{"formula": "Os3Ta electrode on a-HfO2", "xc": "DFT-r2SCAN", "remark": "a learned potential made the glass; this method failed a lab check: effective work function on HfO₂", "metal gate effective work function [eV]": 4.13}
{"formula": "Zr3Mg electrode on a-SiO2", "xc": "DFT-r2SCAN", "remark": "a learned potential made the glass", "metal gate effective work function [eV]": 3.40, "vacuum WF of the gate electrode with the dielectric removed [eV]": 3.32, "unrelaxed work of separation [J m⁻²]": 1.73}
{"formula": "BaPt electrode on a-Al2O3", "xc": "DFT-r2SCAN", "remark": "a learned potential made the glass; this method failed a lab check: effective work function on HfO₂", "metal gate effective work function [eV]": 3.35}
{"formula": "Pd3Ti electrode on a-Al2O3", "xc": "DFT-r2SCAN", "remark": "a learned potential made the glass; this method failed a lab check: effective work function on HfO₂", "metal gate effective work function [eV]": 4.53}
{"formula": "LaRe electrode on a-HfO2", "xc": "DFT-r2SCAN", "remark": "a learned potential made the glass; this method failed a lab check: effective work function on HfO₂", "metal gate effective work function [eV]": 3.36}
{"formula": "Pb on amorphous SiO2", "xc": "DFT-r2SCAN", "remark": "a learned potential made the glass", "metal gate effective work function [eV]": 3.82, "vacuum WF of the gate electrode with the dielectric removed [eV]": 3.86, "unrelaxed work of separation [J m⁻²]": 0.042}